First-principles data

- melt-quenched amorphous ZnSnO (atomic ratio Zn:Sn:O = 20:20:60), Mn replacing Sn (Mn<sub>Sn</sub>): HSE06 (remark: this method failed its lab check; a learned potential made the glass; often metastable) standard deviation over sites of the -1/-2 transition level above the valence band edge 0.19 eV
- monolayer PbI<sub>2</sub> stacked on monolayer phosphorene: r²SCAN+rVV10 with HSE06 band edges conduction band discontinuity ΔE<sub>c</sub> (positive if higher in PbI<sub>2</sub>) -0.487 eV
- Zn<sub>2</sub>Pt<sub>3</sub>Ni [P4/mmm]: r²SCAN + spin-orbit coupling magnetocrystalline anisotropy coefficient 3.95 MJ/m³, magneto-crystalline anisotropy energy E<sub>MCA</sub> 2.0 meV per magnetic atom
- TaLiO<sub>3</sub> [Pnma], Ni replacing Li (Ni<sub>Li</sub>): r²SCAN with HSE06 band edges (remark: further charges may be stable) (+/0) defect level below the bottom of the conduction band 0.20 eV